Computed values

formula	symmetry	system	theory	remark	on-site force constant of Ce (softest direction) [eV/Å²]	on-site force constant of Ce (intermediate direction) [eV/Å²]	on-site force constant of Ce (stiffest direction) [eV/Å²]
indium gallium zinc oxide (ZnInGaO4)	R3m	Ce substituting for Zn, ordered model, q = +2	DFT-PBEsol	its small supercell probably lowers the symmetry	17.7	17.9	23.6